DFT results

At the r2SCAN+rVV10//rev-vdW-DF2 level, Si2H6 adsorbed on Si-terminated CoSi2(111) precovered with 9.9 Cl per nm² (1.12 nm² cell) (remark: the same calculation in rev-vdW-DF2 missed its lab check on clean surfaces; the surface itself rearranges; the layer has a lower arrangement that the search missed; may include a further rebuilding of the surface) shows an adsorption energy (negative values indicate binding) of -0.27 eV and an E_ads − E_ads(clean surface), positive if weaker of 0.07 eV.
At the r2SCAN molecular dynamics level, the recoil ejection of MoF from the surface of initially bare Mo(110), then modified (added F: 1.2 per nm²) (kick along the outward normal to the group MoF as a whole with ligands that it shared with its neighbours, which has 10 Mo-Mo and 2 F-Mo bonds to the surface and whose Mo lies 1.48 Å below the highest atom, 0.84 nm² cell at 0 K, one trajectory after a recoil of 9.008 eV) shows an outward normal displacement Δz of MoF at 14.63 fs of 0.55 Å, an outward normal displacement Δz of MoF at 29.58 fs of 1.06 Å, an outward normal displacement Δz of MoF at 45.95 fs of 1.55 Å, an outward normal displacement Δz of MoF at 62.73 fs of 2.00 Å, an outward normal displacement Δz of MoF at 84.95 fs of 2.52 Å and an outward normal displacement Δz of MoF at 111.1 fs of 3.03 Å.
According to r2SCAN+rVV10, the reaction N(surface) + 3/2 Cl2(g) → 3 Cl(surface) + 1/2 N2(g) on initially clean NbN(100) with 2.6 nm⁻² of N replaced, each by 3 Cl (0.78 nm² surface cell) (remark: not checked against measurements) has an average ΔE of reaction over the coverage range from zero to the present coverage of -5.52 eV.
According to ωB97M-V//r2SCAN+rVV10, the reaction (O)2Ti(NMe2)2* + H2O → (O)2Ti(NMe2)(OH)* + HNMe2 (co-reactant's ligand exchange; following O-H* + Ti(NMe2)4 → O-Ti(NMe2)3* + HNMe2 and then O-H* + O-Ti(NMe2)3* → (O)2Ti(NMe2)2* + HNMe2; the grafted Ti is bonded to two O of the surface) on hydroxylated TiO₂ (anatase) (001), 4.7 terminal OH/nm^2 (1.28 nm² surface cell) (remark: not checked against measurements; other bonds change too; the starting fragment isn't quite the equation's) has an adsorption energy prior to reaction, negative for binding of -0.91 eV.